r2SCAN on HSE06 geometries predicts that Pt on Si's site in β-Si3N4 (space group P63/m) (charge -1, spin 1/2, about C1 symmetry, nucleus: N with 3 Si at 1.74 to 1.78 Å, 3.04 Å from the atom with the most spin) has a quadrupole coupling eQVzz/h of ¹⁴N of -2.02 MHz and a net spin on the atom (in its Voronoi cell) of 0.039 electrons.